Simulation summary

BEEF-vdW run on H2 O2 Sr1 (Pnma, #62) finished: theoretical band gap Eg = 4.15 eV